Simulation summary

According to HSE06 on r²SCAN geometries, an O atom (bonded to 4 Ga; 2.47 Å from the defect) at an O vacancy holding one H (charge -1; as H on metal; the missing O was bonded to 3 Ga; nearest metals Ga at 1.3 Å, Ga at 1.6 Å, Ga at 2.6 Å, Ga at 3.5 Å and Ga at 3.5 Å) in amorphous Ga2O3 (remark: such values missed their lab check; a learned potential made the glass; metals trap two of the electrons, and in HSE06 such forms are almost never as stable as charge +1) has a ¹⁷O C_Q of -1.82 MHz.